At the r2SCAN level, Au2 Ba1 Ge2 (space group No. 139) shows a wavelength of the reflectance dip of 650 nm and a reflectance at the local minimum of the reflection spectrum of 45 %. At the r2SCAN level, As2 Ca1 Ta1 (space group No. 166) shows a wavelength of the reflectance dip of 530 nm and a reflectance at the local minimum of the reflection spectrum of 30 %. At the r2SCAN level, Ge1 Rh3 Sc4 (space group No. 47) shows a wavelength of the reflectance dip of 470 nm and a reflectance at the local minimum of the reflection spectrum of 34 %. At the r2SCAN level, RhZn5 (space group P-62m) shows a wavelength of the reflectance dip of 470 nm and a reflectance at the local minimum of the reflection spectrum of 44 %.